Measurements on unstrained SiC (3C, F-43m) find a bulk modulus of 227 GPa (Raman). According to PBEsol, carborundum (#156) ((0001) in-plane biaxial strain of -1.5%) has a K_0 of 228 GPa.
According to PBEsol, InGaN2 (R3m) (-0.5% uniaxial strain along [0001]) (remark: doubtful: the gap is so narrow that the bands may be inverted) has an electron effective mass m* of 0.04 m_0.
According to PBEsol, Ga2InP3 (#156) (remark: without LO-TO splitting) has a highest phonon wavenumber at q = 0 (without LO–TO splitting) of 369 cm⁻¹.
According to PET-OMat-S+D3(BJ) (machine-learned potential), ScCuS2 (#156) has an average κ_L at 300 K of 5.035 W m-1 K-1, a phonon thermal conductivity κ_ph in the plane normal to c at 300 K of 5.600 W m-1 K-1, a κ_L along the c axis at 300 K of 3.906 W m-1 K-1 and an orientation-averaged phonon thermal conductivity at 300 K for isotopically pure material of 5.061 W m-1 K-1.
According to PBEsol, BaPb3F8 (#221) has an atomic volume of 17.6 Å^3/atom.
At the PBEsol+D3(BJ) level, GaAl2P2Sb (I-4m2) shows a theoretical bandgap of 0.91 eV.
According to PBEsol, AlAg (#123) has a calculated density of 6.917 g/cc, a mean nearest-neighbour (NN) spacing of 2.826 Å, an average distance between Al and its 12 nearest neighbours of 2.840 Å and an average distance between Ag and its 12 nearest neighbours of 2.840 Å.
At the PBEsol+D3 level, rocksalt calcium monosulfide (uniaxial strain ∥ [001]: +2%, transverse dimensions constant) (remark: doubtful) shows an electron effective mass m* of 0.38 m_0.